{"compound": "gas-phase dissociative ionization e⁻ + TeMe → Te + CH3⁺ + 2 e⁻", "method": "r2SCAN-D4//ωB97X-D3(BJ)", "remark": "not checked against measurements", "thermodynamic energy threshold E_thr at 0 K [eV]": 12.29}
{"compound": "beta-Si3N4", "space_group": "P63/m", "system": "As on N's site, 6h N site, neutral, As relaxed off the site, 1e20 defects/cm³, 300 K, relaxation-time approximation", "method": "r2SCAN + T-matrix and Boltzmann transport", "remark": "this method missed its lab check; may not be converged in the phonon mesh; this method makes the pure crystal's conductivity far too high", "50% accumulation frequency of the lattice thermal conductivity [THz]": 2.8, "mean free path below which phonons carry 50% of the heat [nm]": 160}
{"compound": "Sn at the coincidence-site interface formed by Cu(111) and wurtzite-type AlN(000-1) with N termination", "system": "one solute atom per 0.72 nm², matched at 13:9 surface cells, rotated by 13.9°, AlN strained by -2.2% and -2.2%", "method": "DFT (r2SCAN)", "remark": "not checked against measurements; an idealized interface, with no sites tried inside the AlN; the fracture surfaces are metastable; the conductor would break within itself first; includes a transfer of charge that parted faces wouldn't have", "free-surface segregation energy of a solute from a substitutional site in bulk Cu to the AlN fracture surface (negative if bound) [eV]": -3.82}
{"compound": "clean GaN(000-1)-(2×2) with Ga adatoms", "system": "neutral O atom on N's site, 1.05 nm² cell", "method": "RPBE//r2SCAN+rVV10", "remark": "r2SCAN+rVV10 missed its lab check; includes a rearrangement of the surface; the polar slab has an unscreened field; the reference has a trapped carrier, so it depends on that one's depth", "segregation energy from the fifth atomic layer to the top atomic layer (a site that bears an adatom) (negative if favourable) [eV]": -0.71, "fifth-to-third atomic layer segregation energy ΔE_seg (negative when energetically favored) [eV]": -0.62}
{"compound": "polar Pca2₁ HfO2 containing Ba on 6.25% of cation sites together with compensating O-site vacancies on 3.12% of O sites", "system": "stress-free, one quasi-random Hf30Ba2O62 cell, uniform polarization reversal with oxygen crossing the cation planes, through Pbcm", "method": "r2SCAN+rVV10", "cell volume per cation at the saddle point [Å³]": 33.27, "calculated band-gap energy (at the transition state) [eV]": 4.08}
{"compound": "amorphous In-Ga-Zn oxide (In:Ga:Zn = 1:2:1)", "system": "O atom (neighbours Zn at 1.91 Å (which has 4 O), Ga at 1.93 Å (4 O), Zn at 2.14 Å (5 O), In at 2.15 Å (6 O); 3.28 Å from the defect) at an O vacancy (charge +1; the missing O was bonded to 1 In, 1 Ga and 1 Zn; nearest metals Ga at 2.0 Å, Zn at 2.0 Å, In at 2.9 Å, Ga at 3.1 Å and Ga at 3.2 Å)", "method": "LAK on r2SCAN geometries", "remark": "not checked against measurements; a learned potential made the glass; this form is never the stable one in HSE06", "¹⁷O a_iso [MHz]": -26.5, "smallest-magnitude principal value of the ¹⁷O hyperfine tensor [MHz]": -18.7, "intermediate-magnitude principal component of the oxygen-17 hyperfine interaction [MHz]": -18.8, "principal ¹⁷O HFCC (largest in magnitude) [MHz]": -42.2}
{"compound": "low quartz (silica)", "system": "S_O center", "method": "DD-RSH-CAM", "remark": "the host's gap may be too wide", "E(1+/0) - E_VBM [eV]": 3.49, "E_CBM - E(1+/0) [eV]": 7.43}
{"compound": "NbC (niobium carbide)", "space_group": "Fm-3m, no. 225", "system": "Ru diffusion by exchange with a vacancy, on C's site, paired with a vacancy of C", "method": "DFT (r2SCAN)", "ruthenium Bader net charge in the minimum-energy state [e]": -1.20, "μ(Ru) in the lowest-energy state [Bohr magnetons]": 0.0, "defect relaxation volume in the ground state [Å³]": 12.0, "nearest ruthenium-niobium separation in the lowest-energy state [Å]": 2.42}
{"compound": "initially bare m-HfO2(-111) after substitution of 1.5 O/nm² by 2 Cl per O removed", "system": "reaction O(surface) + Cl2(g) → 2 Cl(surface) + 1/2 O2(g), 1.31 nm² cell", "method": "RPBE//r2SCAN+rVV10", "remark": "not checked against measurements", "cumulative average reaction energy up to this coverage, starting from zero [eV]": -0.69}
{"compound": "gas-phase reaction HfCl4(PH3) → HfCl4 + PH3", "method": "ωB97M-V//PBE0-D3(BJ)", "remark": "not checked against measurements", "bond strength as the dissociation enthalpy at T = 298 K [kJ mol⁻¹]": 38.8, "reaction Gibbs energy, ΔrG, at T = 298 K and p = 1 bar [kJ mol⁻¹]": -1, "reaction Gibbs energy, ΔrG, at T = 500 K and p = 1 bar [kJ mol⁻¹]": -29, "reaction Gibbs energy, ΔrG, at T = 700 K and p = 1 bar [kJ mol⁻¹]": -56}
{"compound": "elementary step *Ti(NH)Cl4 → *Ti(HCl)NCl3 on the N/Ti-terminated (100) surface of TiN", "method": "optB88-vdW//rev-vdW-DF2", "remark": "the same calculation in rev-vdW-DF2 missed its lab check; no saddle was found on the path", "activation energy along the proposed path, from the adsorbed reactant [eV]": 1.43}
{"compound": "CCCC adsorbed on Si-terminated TaSi2(10-12)", "method": "rev-vdW-DF2", "d(C_ads–Si_surf), shortest [Å]": 1.81, "d(C_ads–Ta_surf), shortest [Å]": 2.23, "length of the longest C-C bond within the adsorbed species [Å]": 1.48}
{"compound": "Mn GB diffusion in fcc Cu (along the Σ3(111)[1-10] STGB)", "method": "RPBE", "remark": "the same calculation in r2SCAN missed its lab check", "segregation energy relative to the most stable site in bulk Cu (negative = favourable) [eV]": 0.02}
{"compound": "the reaction CH3NC(CH3)NCH2* → CH3NC(CH3)NCH* + H* on Ru(10-11)", "method": "harmonic transition-state theory on rev-vdW-DF2", "remark": "this method missed its lab check on barriers", "log10(k1/s⁻¹), forward step, T = 200 °C": 11.1, "log10(k1/s⁻¹), forward step, T = 300 °C": 11.4, "log10(k1/s⁻¹), forward step, T = 400 °C": 11.7, "300 °C reverse rate constant per site at unit coverages, log10(k/s⁻¹)": 6.1, "log10 γ at 300 °C, γ = reaction probability per gas-surface collision": 0.0}
{"compound": "an isolated pair of neutral Ne and La atoms", "system": "lowest electronic state found, head-on collision, by centre-of-mass energy", "method": "scalar-relativistic MP2", "remark": "not checked against measurements; less sure, as one determinant describes the pair poorly", "internuclear separation at closest approach for E = 30 eV [Å]": 1.281}
{"compound": "SiH3OC(CH3)(CHC(CH3)(O)) adsorbed on Ni/Si-terminated NiSi(111)", "method": "rev-vdW-DF2", "remark": "a lower, chelated state may have been missed", "d(O_ads–Si_surf), shortest [Å]": 1.71, "d(C_ads–Si_surf), shortest [Å]": 1.99, "length of the longest C-C bond within the adsorbed species [Å]": 1.53, "maximum C-O bond length within the adsorbate [Å]": 1.51, "O-Si bond length of the adsorbed species [Å]": 1.71, "maximum Si-H bond length within the adsorbate [Å]": 1.49}
{"compound": "a-InZnO (In:Zn = 1:5)", "system": "In atom (neighbours O at 2.06, 2.19, 2.21 and 2.28 Å; nearest metal Zn at 2.79 Å; 1.96 Å from the defect) with the most spin in its sphere at an O vacancy (charge +1; the missing O was bonded to 2 In and 2 Zn; nearest metals In at 2.0 Å, Zn at 2.1 Å, In at 2.5 Å, Zn at 2.6 Å and Zn at 3.4 Å)", "method": "HSE06 on r2SCAN geometries", "remark": "not checked against measurements; a learned potential made the glass; it may ionize in a larger cell; this method's Ga and In couplings were 30 to 70% too small in two measured radicals; the isotropic part lacks core polarization; this form is never the stable one in HSE06", "isotropic ¹¹⁵In HFCC [MHz]": 4145, "¹¹⁵In HFCC (smallest-magnitude principal component) [MHz]": 4063, "intermediate-magnitude principal value of the ¹¹⁵In hyperfine tensor [MHz]": 4068, "largest-magnitude principal value of the ¹¹⁵In hyperfine tensor [MHz]": 4305}
{"compound": "gas-phase reaction IrCp(CO)(CNMe) → IrCp(CNMe) + CO", "system": "CNMe: methyl isocyanide", "method": "a collision-limit estimate on r2SCAN-D4//PBE0-D3(BJ)", "remark": "not checked against measurements; a ground state's spin is unsure", "log10(k∞,max/s⁻¹) at 200 °C": -14.6, "log10(k∞,max/s⁻¹) at 300 °C": -8.8, "log10(k∞,max/s⁻¹) at 400 °C": -4.6}
{"compound": "isolated Sb adatom on an unsupported 1T-HfS2 monolayer", "method": "dielectric-dependent range-separated hybrid r2SCAN", "remark": "depends on the cell's size; such values missed their lab check", "E(0/1-) - E_VBM [eV]": 2.57, "E_CBM - E(0/1-) [eV]": 0.48, "defect level ε(0/-1) with respect to the vacuum level [eV]": -4.92}
{"compound": "dissociative electron capture by gaseous SiCl(NH2) to give Si(NH2) + Cl⁻", "method": "B2GP-PLYP-D3(BJ)//ωB97X-D3(BJ)", "remark": "not checked against measurements", "thermodynamic energy threshold E_thr at 0 K [eV]": 0.94}
{"compound": "gas-phase dissociative electron attachment e⁻ + GeMe3(O2CH) → GeMe3 + O2CH⁻", "method": "r2SCAN-D4//ωB97X-D3(BJ)", "remark": "not checked against measurements", "thermodynamic energy threshold E_thr at 0 K [eV]": 1.01}
{"compound": "decomposition of adsorbed Ti(CH3C(CH2)CH3)(CH3)Cl2 into adsorbed Ti(CH3)Cl2 and adsorbed CH3C(CH2)CH3 on the Al-terminated (110) surface of Al3Ti", "method": "optB88-vdW//rev-vdW-DF2", "remark": "the same calculation in rev-vdW-DF2 missed its lab check; the saddle is mainly another motion than the bond's breaking", "transition-state energy relative to the adsorbed reactant [eV]": 0.75}
{"compound": "interstitial H near the interface of SiO2 on the polar faces of GaN", "system": "3.9 Å into the amorphous SiO2 from interface 2, the N face, (000-1), of GaN against SiO2, bonded to 1 O at charge +1, bonded to 1 Ga at charge -1", "method": "HISS", "remark": "one site in one model; shallow levels aren't counted; probably a metastable form", "most stable defect charge state with the Fermi energy at the valence-band maximum of GaN [e]": 1, "q (EF at GaN CBM) [e]": -1}
{"compound": "a Si dangling bond (backed by two C and one N) near the interface of nitrided SiO2 on 4H-SiC(11-20)", "system": "0.6 Å into the 4H-SiC from interface 2, total charge 0, reaction: Si• + H2 → Si-H + H", "method": "RPBE", "remark": "one path at one site in one model; a doubtful saddle; no saddle lies above both ends; the same calculation in HSE06 missed its lab check", "forward energy barrier [eV]": 0.62}